Calculated properties

At the PBEsol level, Sn$_{2}$GeSiO$_{8}$ (Imm2) shows a computed smallest direct gap of 1.677 eV. According to HSE06, CsIF$_{6}$ (11$\bar{2}$0) (R$\bar{3}$) (slab thickness = 8.1 Å) has a computed smallest direct gap of 5.902 eV. According to EV93, CuAsSe$_{2}$ (100) (Pna2$_{1}$) (slab thickness = 7.6 Å) has a computed smallest direct gap of 0.519 eV. According to LDA, Al$_{6}$AsSb$_{5}$ (100) (C2) (slab thickness = 12.9 Å) has a computed smallest direct gap of 0.693 eV. According to HISS, an atomically thin sheet of SnZrS$_{4}$ (C2/m) (thickness 1 layer) has a computed smallest direct gap of 2.744 eV and a hole mass (harmonic mean over directions) of 0.360 m_e. According to r2SCAN, Al$_{4}$InAs$_{3}$Sb$_{2}$ (100) (C2) (slab thickness = 14.1 Å) (remark: doubtful: this method may have relaxed the cell to another structure than the given one) has a computed smallest direct gap of 0.596 eV. According to HSE06, Al$_{3}$InPAs$_{3}$ (11$\bar{2}$0) (R3m) (slab thickness = 4.1 Å) has a computed smallest direct gap of 2.813 eV. According to HISS, B$_{4}$CO$_{4}$ (110) (I$\bar{4}$) (slab thickness = 4.0 Å) has a computed smallest direct gap of 6.329 eV. According to HSE06, CsBr$_{3}$ (11$\bar{2}$0) (R$\bar{3}$m) (slab thickness = 9.6 Å) has a computed smallest direct gap of 3.024 eV. At the HSEsol level, HfBa$_{2}$OS$_{3}$ (010) (Immm) (slab thickness = 12.4 Å) shows a computed smallest direct gap of 2.225 eV. According to r2SCAN, InBi$_{3}$Se$_{6}$ (100) (Cmc2$_{1}$) (slab thickness = 11.5 Å) has a computed smallest direct gap of 1.716 eV. According to HSE06, the (010) surface of SrPS4 (P-1) (12.7 Å film) has a computed smallest direct gap of 3.471 eV. According to LDA, BeP$_{2}$ (001) (P4$_{1}$2$_{1}$2) (slab thickness = 17.0 Å) has a computed smallest direct gap of 1.405 eV. At the vdW-DF2 level, NiPdLa$_{2}$Sb$_{2}$ (11$\bar{2}$0) (P$\bar{6}$m2) (slab thickness = 9.0 Å) shows a computed smallest direct gap of 0.451 eV. At the HSE06 level, AlInNSb (11$\bar{2}$0) (P3m1) (slab thickness = 3.9 Å) shows a computed smallest direct gap of 2.346 eV. At the HSE06 level, Al$_{3}$GaInSb$_{5}$ (010) (Imm2) (slab thickness = 4.4 Å) shows a computed smallest direct gap of 1.631 eV.